When I on the Cl site (I<sub>Cl</sub>) in RbBr<sub>2</sub>Cl in P-1 (1 in 6) is calculated with PBEsol, the substitution energy is 0.34 eV.
We ran r2SCAN on PtIrBaS<sub>5</sub>O in P1 and found that its average volume per atom is 22.5 Å³/atom.
We ran r2SCAN on Co<sub>3</sub>FeSi<sub>2</sub> in C2/m (remark: doubtful) and found that its average volume per atom is 10.8 Å³/atom.
We ran mBEEF on a neutral In vacancy (site 3 of 4) in Mg2In9Ga in P4/mmm (24-atom cell) and found that its DOS within ~0.4 eV of E<sub>F</sub> is 0.414 states/eV per atom.
We ran MACE-MPA-0 (machine-learned potential) on AgNi<sub>2</sub>IrO<sub>6</sub> in R3 and found that its bulk modulus B is 145 GPa.
We ran HSE06+D3 on As<sub>2</sub>O<sub>3</sub> in P2<sub>1</sub> and found that its calculated lowest direct band-gap energy E<sub>dir</sub> is 4.803 eV. In the lab, As2O3 (monoclinic, P21/c) shows a band gap of 4.0 eV.
We ran r2SCAN on Ag<sub>8</sub>Y<sub>3</sub> in C2/m and found that its E<sub>f</sub> is -0.22 eV/atom.
We ran r2SCAN on SrAu2SnSe2S2 in C2 (remark: doubtful: it relaxed to a cell whose proportions differ from the given one's by over 8%) and found that its m<sub>e</sub>* is 0.48 m_e.
We ran vdW-DF-cx on Li substituting for Cu in MgCuO2 in Cmme (1 in 8) and found that its DOS within ~0.4 eV of E<sub>F</sub> is 0.249 states/eV per atom.
We ran r2SCAN on ScLaO<sub>3</sub> in R-3 and found that its C<sub>44</sub> is 48.07 GPa, its VRH Poisson's ratio is 0.343, its polycrystalline P-wave velocity is 6.134 km/s, its aggregate shear-wave velocity V<sub>S</sub> is 2.997 km/s and its Debye temperature from elastic constants is 412.3 K.
We ran r2SCAN on a GaRh<sub>2</sub>CaGe(100) slab in I4mm (10.4 Å film) and found that its E<sub>surf</sub> is 1.59 J m-2.
We ran r2SCAN on Si on the In site (Si<sub>In</sub>) (site 5 of 5) in GaIn<sub>5</sub>As<sub>3</sub>Sb<sub>3</sub> in Pmm2 (1 in 10) (remark: doubtful) and found that its substitution energy is 1.42 eV.
We ran PBEsol on Sn substituting for Al (site 4 of 6) in GaAl3As4 in R3m (1 in 18) and found that its substitution energy is 1.66 eV.
When a GaRh<sub>2</sub>CaSi(100) slab in P4/nmm (8.2 Å film) is calculated with HSE06, the calculated band gap is 0.00 eV.
When a nanosheet of Mo<sub>2</sub>SSe<sub>2</sub>Te in Cm (4 layers) is calculated with HSE06+D3 (remark: doubtful), the ionization potential (IP) is 5.05 eV.
When In2AlPSbAs in Pm is calculated with PBEsol, the E<sub>f</sub> is -0.20 eV/atom.
When RuBiAs in P21/c is calculated with r2SCAN, the calculated band gap is 0.00 eV.
We ran HSE06 on Ba4TeSeH4 in Cmmm and found that its E<sub>f</sub> is -1.19 eV/atom.
We ran rev-vdW-DF2 on S on the Br site (S<sub>Br</sub>) (site 3 of 4) in Sc<sub>7</sub>CBr<sub>12</sub> in R3 (1 in 24) and found that its DOS within ~0.4 eV of E<sub>F</sub> is 0.431 states/eV per atom.
We ran r2SCAN on Mg on the Ag site (Mg<sub>Ag</sub>) (4-fold site) in Ag<sub>6</sub>GeSO<sub>8</sub> in I4<sub>1</sub>/amd (1 in 12) and found that its substitution energy is -3.91 eV.
We ran r2SCAN on Rb substituting for K in KH in Fm-3m (1 in 16) and found that its substitution energy is 0.11 eV.
We ran PBEsol on an AuLaO<sub>3</sub>(100) slab in P2<sub>1</sub>/m (11.4 Å film) and found that its calculated lowest direct band-gap energy E<sub>dir</sub> is 1.647 eV.
When a Ga<sub>5</sub>PtRh<sub>4</sub>(101) slab in P4/mmm (8.6 Å film) is calculated with HSEsol, the E<sub>vac</sub> − E<sub>F</sub> is 3.90 eV.
We ran PET-MAD-S 1.6 (machine-learned potential) on Sn<sub>3</sub>Ag<sub>2</sub>Se<sub>8</sub> in C2/m and found that its average volume per atom is 26.4 Å³/atom.